indium gallium oxide (amorphous, 1 In per 5 Ga), Ga atom (bonded to 4 O; 3.68 Å from the defect) at interstitial H (charge -1; as H on metal; nearest metals Ga at 1.5 Å, In at 2.3 Å, Ga at 2.3 Å, Ga at 3.5 Å and Ga at 3.5 Å) by HSE06 on r²SCAN geometries (remark: such values missed their lab check; a learned potential made the glass; usually not the lowest form at this charge; includes a lasting rearrangement of the glass) -> quadrupole coupling C_Q of ⁷¹Ga 20.6 MHz